Li2Fe3VO8 (Imm2) was studied in HSE, where its formation energy per atom equals -2.0 eV per atom. Within GGA-PBE, Sr3(BO3)As (P63/mmc) is found to have a formation energy per atom of -2.4 eV per atom. Within HSE, LuY2O4I (Cmc21) is found to have a formation energy per atom of -3.4 eV per atom. FeCuP (P4/nmm) was studied in r²SCAN, where its formation energy per atom equals -0.2 eV per atom. K2BiFeO6 (Fm-3m) was studied in r²SCAN, where its formation energy per atom equals -1.2 eV per atom. TlLaOSe (P-3m1) was studied in r²SCAN, where its formation energy per atom equals -2.3 eV per atom. In experiments on Li2ZrO3 (C2/c), the formation enthalpy is -3.0405 eV/atom (298.15 K). Within r2SCANh, monoclinic Li2ZrO3 is found to have a formation energy per atom of -3.0 eV per atom. Within r2SCAN+U+rVV10, KMnF4 (P-1) is found to have a formation energy per atom of -2.9 eV per atom. Within r2SCAN+rVV10, RbZn2AlAs2Se (P4_2/mmc) is found to have a formation energy per atom of -0.6 eV per atom. Within r2SCAN+rVV10, ScIBr (P6_3mc) is found to have a formation energy per atom of -1.5 eV per atom. La2UO6 (Immm) was studied in r²SCAN, where its formation energy per atom equals -3.7 eV per atom. Fe2CoGe (F-43m) was studied in r²SCAN, where its formation energy per atom equals -0.1 eV per atom. LiAsO3 (R-3) was studied in r²SCAN, where its formation energy per atom equals -1.7 eV per atom. Within rev-vdW-DF2, Tl2HfBr6 (P4/mnc) is found to have a formation energy per atom of -1.2 eV per atom. Within r2SCAN+rVV10, RbK4Cl5 (C2/m) is found to have a formation energy per atom of -2.2 eV per atom. Within r²SCAN, EuGaO3 (Pnma) is found to have a formation energy per atom of -2.6 eV per atom. Within r2SCAN+rVV10, K2LiAuO2 (P4/mmm) is found to have a formation energy per atom of -1.2 eV per atom. Zr5Ti (P-62m) was studied in r²SCAN, where its formation energy per atom equals 0.0 eV per atom. MgB2O3F(OH) (P21/c) was studied in HSE06+D3, where its formation energy per atom equals -2.5 eV per atom. Within r2SCAN+rVV10, RbInTe2 (I4/mcm) is found to have a formation energy per atom of -0.9 eV per atom. Experimentally, TiS2 (hexagonal, P-3m1) has a formation enthalpy of -407.1 kJ/mol (298 K). TiS2 (Pnma) was studied in GGA-PBE, where its formation energy per atom equals -1.2 eV per atom. CsLaZn3Te5 (R3m) was studied in r²SCAN, where its formation energy per atom equals -1.0 eV per atom. LuTiFeCo (F-43m) was studied in r²SCAN, where its formation energy per atom equals 0.0 eV per atom. Within rev-vdW-DF2, H3Cl3O2 (Cm) is found to have a formation energy per atom of -0.6 eV per atom.